First-principles data

crystal & space group & case & theory & remark & result \\
\hline
disilicon dinitride oxide & Cmc2₁ & C_N-C_N associate, in its lowest form at each charge & HSE & the supercell may bias an open shell's anisotropy; not checked against measurements & hydrostatic strain-induced shift in formation energy for charge state q = 0 at ΔV/V = -1.5% 121 meV; hydrostatic strain-induced shift in formation energy for charge state q = 0 at ΔV/V = +1.5% -136 meV; formation energy at -2% (001) biaxial strain relative to the unstrained crystal, q = 0 126 meV; formation energy at +2% (001) biaxial strain relative to the unstrained crystal, q = 0 -246 meV; formation energy relative to the unstrained crystal at -1% strain under [100] uniaxial stress, defect charge 0 10 meV; formation energy relative to the unstrained crystal at +1% strain under [100] uniaxial stress, defect charge 0 -18 meV \\
zinc-blende AlAs & F-43m & Be on Al's site next to Te on As's site, in its lowest form at each charge & HSE & not checked against measurements & hydrostatic strain-induced shift in formation energy for charge state q = 0 at ΔV/V = -1.5% -7 meV; hydrostatic strain-induced shift in formation energy for charge state q = 0 at ΔV/V = +1.5% 5 meV; strain-induced change in formation energy of the defect in charge state 0, most favourable orientation, (001) biaxial strain of -2% -12 meV; strain-induced change in formation energy of the defect in charge state 0, most favourable orientation, (001) biaxial strain of +2% 6 meV; strain-induced shift in formation energy for the lowest-energy defect orientation, uniaxial stress along [110], -1% strain, q = 0 -4 meV; strain-induced shift in formation energy for the lowest-energy defect orientation, uniaxial stress along [110], +1% strain, q = 0 0 meV \\
wurtzite gallium mononitride & P6₃mc & V_Ga-Fe_Ga associate, in its lowest form at each charge & HSE & the spin is unsure; not checked against measurements & formation energy change ΔE_form at the VBM for defect charge +1 and a -1.5% hydrostatic change in cell volume 120 meV; formation energy change ΔE_form at the VBM for defect charge +1 and a +1.5% hydrostatic change in cell volume -133 meV; change in defect formation energy at -2% biaxial strain in the (001) plane for charge state +1, with the Fermi level at the VBM 247 meV; change in defect formation energy at +2% biaxial strain in the (001) plane for charge state +1, with the Fermi level at the VBM -246 meV; formation energy at -1% strain under [100] uniaxial stress relative to the unstrained crystal, charge state +1, energetically most favourable orientation, Fermi level at the valence band maximum 77 meV; formation energy at +1% strain under [100] uniaxial stress relative to the unstrained crystal, charge state +1, energetically most favourable orientation, Fermi level at the valence band maximum -31 meV \\
monoclinic hafnium(IV) oxide & - & Ta_Hf-In_Hf associate, in its lowest form at each charge & HSE & the supercell may bias an open shell's anisotropy; not checked against measurements & formation energy change ΔE_form at the VBM for defect charge -1 and a -1.5% hydrostatic change in cell volume 49 meV; formation energy change ΔE_form at the VBM for defect charge -1 and a +1.5% hydrostatic change in cell volume -30 meV; change in defect formation energy at -2% biaxial strain in the (001) plane for charge state -1, with the Fermi level at the VBM 59 meV; change in defect formation energy at +2% biaxial strain in the (001) plane for charge state -1, with the Fermi level at the VBM -56 meV; formation energy relative to the unstrained crystal at -1% strain under [100] uniaxial stress, charge -1, Fermi energy at the valence band edge 47 meV; formation energy relative to the unstrained crystal at +1% strain under [100] uniaxial stress, charge -1, Fermi energy at the valence band edge -48 meV \\
2H-aluminium nitride & - & Zn_Al-Ti_Al associate, in its lowest form at each charge & HSE & not checked against measurements & hydrostatic strain-induced shift in formation energy for charge state q = 0 at ΔV/V = -1.5% 127 meV; hydrostatic strain-induced shift in formation energy for charge state q = 0 at ΔV/V = +1.5% -124 meV; formation energy at -2% (001) biaxial strain relative to the unstrained crystal, q = 0 297 meV; formation energy at +2% (001) biaxial strain relative to the unstrained crystal, q = 0 -318 meV; strain-induced shift in formation energy for the lowest-energy defect orientation, uniaxial stress along [100], -1% strain, q = 0 52 meV; strain-induced shift in formation energy for the lowest-energy defect orientation, uniaxial stress along [100], +1% strain, q = 0 -57 meV \\
wurtzite ZnO & P63mc & Cr on Zn's site, in its lowest form at each charge & HSE & not checked against measurements & formation energy change ΔE_form at the VBM for defect charge +2 and a -1.5% hydrostatic change in cell volume 76 meV; formation energy change ΔE_form at the VBM for defect charge +2 and a +1.5% hydrostatic change in cell volume -77 meV; change in defect formation energy at -2% biaxial strain in the (001) plane for charge state +2, with the Fermi level at the VBM 166 meV; change in defect formation energy at +2% biaxial strain in the (001) plane for charge state +2, with the Fermi level at the VBM -193 meV; formation energy at -1% strain under [100] uniaxial stress relative to the unstrained crystal, charge state +2, energetically most favourable orientation, Fermi level at the valence band maximum 59 meV; formation energy at +1% strain under [100] uniaxial stress relative to the unstrained crystal, charge state +2, energetically most favourable orientation, Fermi level at the valence band maximum 7 meV \\
rock-salt titanium(III) nitride & Fm-3m & Be_Ti defect & GGA-PBEsol & not checked against measurements & ΔE_f at a hydrostatic volume change ΔV/V_0 = -1.5% -95 meV; ΔE_f at a hydrostatic volume change ΔV/V_0 = +1.5% 80 meV; change in defect formation energy at -2% biaxial strain in the (001) plane -271 meV; change in defect formation energy at +2% biaxial strain in the (001) plane 118 meV; formation energy relative to the unstrained crystal at -1% strain under [100] uniaxial stress -48 meV; formation energy relative to the unstrained crystal at +1% strain under [100] uniaxial stress 31 meV \\
cubic indium monophosphide & F-43m & V_P-Be_In associate, in its lowest form at each charge & HSE & - & formation energy change ΔE_form at the VBM for defect charge +2 and a -1.5% hydrostatic change in cell volume 21 meV; formation energy change ΔE_form at the VBM for defect charge +2 and a +1.5% hydrostatic change in cell volume -30 meV; formation energy shift for q = +2 at E_F = E_V under -2% in-plane biaxial strain on (001), energetically preferred orientation 140 meV; formation energy shift for q = +2 at E_F = E_V under +2% in-plane biaxial strain on (001), energetically preferred orientation 187 meV; formation energy at -1% strain under [110] uniaxial stress relative to the unstrained crystal, charge state +2, energetically most favourable orientation, Fermi level at the valence band maximum 92 meV; formation energy at +1% strain under [110] uniaxial stress relative to the unstrained crystal, charge state +2, energetically most favourable orientation, Fermi level at the valence band maximum 38 meV \\
beta-trisilicon tetranitride & P6₃/m & Mg_Si-B_Si associate, in its lowest form at each charge & HSE & the pair may not be bound; not checked against measurements & formation energy change ΔE_form at the VBM for defect charge -3 and a -1.5% hydrostatic change in cell volume 91 meV; formation energy change ΔE_form at the VBM for defect charge -3 and a +1.5% hydrostatic change in cell volume -103 meV; change in defect formation energy at -2% biaxial strain in the (001) plane for charge state -3, with the Fermi level at the VBM 55 meV; formation energy at -1% strain under [100] uniaxial stress relative to the unstrained crystal, charge state -3, energetically most favourable orientation, Fermi level at the valence band maximum -30 meV; formation energy at +1% strain under [100] uniaxial stress relative to the unstrained crystal, charge state -3, energetically most favourable orientation, Fermi level at the valence band maximum -78 meV \\
c-boron nitride & - & Si_B-S_N associate, in its lowest form at each charge & HSE & not checked against measurements & hydrostatic strain-induced shift in formation energy for charge state q = 0 at ΔV/V = -1.5% 721 meV; hydrostatic strain-induced shift in formation energy for charge state q = 0 at ΔV/V = +1.5% -705 meV; strain-induced change in formation energy of the defect in charge state 0, most favourable orientation, (001) biaxial strain of -2% 1159 meV; strain-induced change in formation energy of the defect in charge state 0, most favourable orientation, (001) biaxial strain of +2% -1616 meV; strain-induced shift in formation energy for the lowest-energy defect orientation, uniaxial stress along [110], -1% strain, q = 0 231 meV; strain-induced shift in formation energy for the lowest-energy defect orientation, uniaxial stress along [110], +1% strain, q = 0 -506 meV \\
rutile GeO2 & P42/mnm & vanadium (V, which isn't a vacancy) on Ge's site, in its lowest form at each charge & HSE & the supercell may bias an open shell's anisotropy; not checked against measurements & formation energy change ΔE_form at the VBM for defect charge -1 and a -1.5% hydrostatic change in cell volume 102 meV; formation energy change ΔE_form at the VBM for defect charge -1 and a +1.5% hydrostatic change in cell volume -97 meV; change in defect formation energy at -2% biaxial strain in the (001) plane for charge state -1, with the Fermi level at the VBM 146 meV; change in defect formation energy at +2% biaxial strain in the (001) plane for charge state -1, with the Fermi level at the VBM -82 meV; formation energy relative to the unstrained crystal at -1% strain under [100] uniaxial stress, charge -1, Fermi energy at the valence band edge 22 meV; formation energy relative to the unstrained crystal at +1% strain under [100] uniaxial stress, charge -1, Fermi energy at the valence band edge -10 meV \\
corundum (aluminum(III) oxide) & - & Y_Al-Hf_Al associate, in its lowest form at each charge & HSE & the supercell may bias an open shell's anisotropy; not checked against measurements & hydrostatic strain-induced shift in formation energy for charge state q = 0 at ΔV/V = -1.5% 615 meV; hydrostatic strain-induced shift in formation energy for charge state q = 0 at ΔV/V = +1.5% -596 meV; formation energy at -2% (001) biaxial strain relative to the unstrained crystal, q = 0 1624 meV; formation energy at +2% (001) biaxial strain relative to the unstrained crystal, q = 0 -1540 meV; strain-induced shift in formation energy for the lowest-energy defect orientation, uniaxial stress along [100], -1% strain, q = 0 277 meV; strain-induced shift in formation energy for the lowest-energy defect orientation, uniaxial stress along [100], +1% strain, q = 0 -277 meV \\
hafnon (hafnium(IV) silicate) & - & Ni_Hf defect, in its lowest form at each charge & HSE & the supercell may bias an open shell's anisotropy; not checked against measurements & hydrostatic strain-induced shift in formation energy for charge state q = 0 at ΔV/V = -1.5% 31 meV; hydrostatic strain-induced shift in formation energy for charge state q = 0 at ΔV/V = +1.5% -70 meV; formation energy at -2% (001) biaxial strain relative to the unstrained crystal, q = 0 -230 meV; formation energy at +2% (001) biaxial strain relative to the unstrained crystal, q = 0 -7 meV; strain-induced shift in formation energy for the lowest-energy defect orientation, uniaxial stress along [100], -1% strain, q = 0 -76 meV; strain-induced shift in formation energy for the lowest-energy defect orientation, uniaxial stress along [100], +1% strain, q = 0 -18 meV \\
beta-gallium sesquioxide & - & Zr_Ga-C_O associate, in its lowest form at each charge & HSE & the pair may not be bound; not checked against measurements & formation energy change ΔE_form at the VBM for defect charge +1 and a -1.5% hydrostatic change in cell volume 197 meV; formation energy change ΔE_form at the VBM for defect charge +1 and a +1.5% hydrostatic change in cell volume -195 meV; change in defect formation energy at -2% biaxial strain in the (001) plane for charge state +1, with the Fermi level at the VBM 764 meV; change in defect formation energy at +2% biaxial strain in the (001) plane for charge state +1, with the Fermi level at the VBM -617 meV; formation energy relative to the unstrained crystal at -1% strain under [100] uniaxial stress, charge +1, Fermi energy at the valence band edge 134 meV; formation energy relative to the unstrained crystal at +1% strain under [100] uniaxial stress, charge +1, Fermi energy at the valence band edge -126 meV \\
rhombohedral lanthanum aluminium oxide & - & Hᵢ-Mg_Al associate, in its lowest form at each charge & HSE & rough, as the host's stress is far from linear; the supercell may bias an open shell's anisotropy; not checked against measurements & formation energy change ΔE_form at the VBM for defect charge +1 and a -1.5% hydrostatic change in cell volume 209 meV; formation energy change ΔE_form at the VBM for defect charge +1 and a +1.5% hydrostatic change in cell volume -209 meV; change in defect formation energy at +2% biaxial strain in the (001) plane for charge state +1, with the Fermi level at the VBM -517 meV; formation energy at -1% strain under [100] uniaxial stress relative to the unstrained crystal, charge state +1, energetically most favourable orientation, Fermi level at the valence band maximum 128 meV; formation energy at +1% strain under [100] uniaxial stress relative to the unstrained crystal, charge state +1, energetically most favourable orientation, Fermi level at the valence band maximum -32 meV \\
cubic gallium monoarsenide & - & Ga_As defect, in its lowest form at each charge & HSE & - & formation energy change ΔE_form at the VBM for defect charge -1 and a -1.5% hydrostatic change in cell volume 37 meV; formation energy change ΔE_form at the VBM for defect charge -1 and a +1.5% hydrostatic change in cell volume -40 meV; formation energy shift for q = -1 at E_F = E_V under -2% in-plane biaxial strain on (001), energetically preferred orientation -99 meV; formation energy shift for q = -1 at E_F = E_V under +2% in-plane biaxial strain on (001), energetically preferred orientation -262 meV; formation energy at -1% strain under [110] uniaxial stress relative to the unstrained crystal, charge state -1, energetically most favourable orientation, Fermi level at the valence band maximum -88 meV; formation energy at +1% strain under [110] uniaxial stress relative to the unstrained crystal, charge state -1, energetically most favourable orientation, Fermi level at the valence band maximum -68 meV \\
MgO & Fm-3m & B on Mg's site next to Ti on Mg's site, in its lowest form at each charge & HSE & the supercell may bias an open shell's anisotropy; not checked against measurements & formation energy change ΔE_form at the VBM for defect charge +2 and a -1.5% hydrostatic change in cell volume 85 meV; formation energy change ΔE_form at the VBM for defect charge +2 and a +1.5% hydrostatic change in cell volume -87 meV; formation energy shift for q = +2 at E_F = E_V under -2% in-plane biaxial strain on (001), energetically preferred orientation 187 meV; formation energy shift for q = +2 at E_F = E_V under +2% in-plane biaxial strain on (001), energetically preferred orientation -172 meV; formation energy at -1% strain under [110] uniaxial stress relative to the unstrained crystal, charge state +2, energetically most favourable orientation, Fermi level at the valence band maximum 67 meV; formation energy at +1% strain under [110] uniaxial stress relative to the unstrained crystal, charge state +2, energetically most favourable orientation, Fermi level at the valence band maximum 17 meV \\
cubic boron monoarsenide & - & Mn_B defect, in its lowest form at each charge & HSE & not checked against measurements & formation energy change ΔE_form at the VBM for defect charge +1 and a -1.5% hydrostatic change in cell volume 228 meV; formation energy change ΔE_form at the VBM for defect charge +1 and a +1.5% hydrostatic change in cell volume -224 meV; formation energy shift for q = +1 at E_F = E_V under -2% in-plane biaxial strain on (001), energetically preferred orientation 334 meV; formation energy at +1% strain under [110] uniaxial stress relative to the unstrained crystal, charge state +1, energetically most favourable orientation, Fermi level at the valence band maximum -141 meV \\
hafnium zirconate & Pc & W_Hf-Ga_Hf associate, an ordered alloy, in its lowest form at each charge & HSE & not checked against measurements & formation energy change ΔE_form at the VBM for defect charge +1 and a -1.5% hydrostatic change in cell volume -124 meV; formation energy change ΔE_form at the VBM for defect charge +1 and a +1.5% hydrostatic change in cell volume 87 meV; change in defect formation energy at -2% biaxial strain in the (001) plane for charge state +1, with the Fermi level at the VBM -225 meV; formation energy relative to the unstrained crystal at -1% strain under [100] uniaxial stress, charge +1, Fermi energy at the valence band edge 39 meV; formation energy relative to the unstrained crystal at +1% strain under [100] uniaxial stress, charge +1, Fermi energy at the valence band edge -62 meV \\
monoclinic ZrO2 & P21/c & Ca on Zr's site next to interstitial H, in its lowest form at each charge & HSE & not checked against measurements & formation energy change ΔE_form at the VBM for defect charge -1 and a -1.5% hydrostatic change in cell volume 151 meV; formation energy change ΔE_form at the VBM for defect charge -1 and a +1.5% hydrostatic change in cell volume -144 meV; change in defect formation energy at -2% biaxial strain in the (001) plane for charge state -1, with the Fermi level at the VBM 414 meV; change in defect formation energy at +2% biaxial strain in the (001) plane for charge state -1, with the Fermi level at the VBM -339 meV; formation energy relative to the unstrained crystal at -1% strain under [100] uniaxial stress, charge -1, Fermi energy at the valence band edge 102 meV; formation energy relative to the unstrained crystal at +1% strain under [100] uniaxial stress, charge -1, Fermi energy at the valence band edge -105 meV \\
3C-carborundum & - & Hᵢ-Al_Si associate, in its lowest form at each charge & HSE & not checked against measurements & hydrostatic strain-induced shift in formation energy for charge state q = 0 at ΔV/V = -1.5% 129 meV; hydrostatic strain-induced shift in formation energy for charge state q = 0 at ΔV/V = +1.5% -130 meV; strain-induced change in formation energy of the defect in charge state 0, most favourable orientation, (001) biaxial strain of -2% 144 meV; strain-induced change in formation energy of the defect in charge state 0, most favourable orientation, (001) biaxial strain of +2% -280 meV; strain-induced shift in formation energy for the lowest-energy defect orientation, uniaxial stress along [110], -1% strain, q = 0 15 meV; strain-induced shift in formation energy for the lowest-energy defect orientation, uniaxial stress along [110], +1% strain, q = 0 -93 meV \\
c-elemental silicon & - & Pt_Si-Bi_Si associate, in its lowest form at each charge & HSE & the spin is unsure & formation energy change ΔE_form at the VBM for defect charge +1 and a -1.5% hydrostatic change in cell volume 128 meV; formation energy change ΔE_form at the VBM for defect charge +1 and a +1.5% hydrostatic change in cell volume -125 meV; formation energy shift for q = +1 at E_F = E_V under +2% in-plane biaxial strain on (001), energetically preferred orientation -180 meV; formation energy at -1% strain under [110] uniaxial stress relative to the unstrained crystal, charge state +1, energetically most favourable orientation, Fermi level at the valence band maximum 58 meV \\
A-lanthanum sesquioxide & - & Si_La-Al_La associate, in its lowest form at each charge & HSE & depends on the cell's size; not checked against measurements & formation energy change ΔE_form at the VBM for defect charge -1 and a -1.5% hydrostatic change in cell volume 28 meV; formation energy change ΔE_form at the VBM for defect charge -1 and a +1.5% hydrostatic change in cell volume -86 meV; change in defect formation energy at -2% biaxial strain in the (001) plane for charge state -1, with the Fermi level at the VBM -469 meV; change in defect formation energy at +2% biaxial strain in the (001) plane for charge state -1, with the Fermi level at the VBM -24 meV; formation energy at -1% strain under [100] uniaxial stress relative to the unstrained crystal, charge state -1, energetically most favourable orientation, Fermi level at the valence band maximum -111 meV; formation energy at +1% strain under [100] uniaxial stress relative to the unstrained crystal, charge state -1, energetically most favourable orientation, Fermi level at the valence band maximum -25 meV \\